Computed values

Compound & Symmetry & System & Theory & Remark & Result \\
\hline
amorphous In-Ga-Zn-O (In:Ga:Zn = 5:1:6) & - & O atom (bonded to 2 In and 2 Zn at 2.01 to 2.22 Å), undefected host, quenched structure no. 2 & DFT-r2SCAN & such values missed their lab check; a learned potential made the glass & C_Q(¹⁷O) -2.23 MHz; EFG tensor asymmetry 0.10 \\
cubic Ir & Fm$\bar{3}$m & F in an interstitial site at the coherent twin boundary with (111) twin plane & PBEsol on r²SCAN geometries & not checked against measurements & ΔE$_{seg}$, most favourable site in the fault, negative values favouring segregation -0.073 eV \\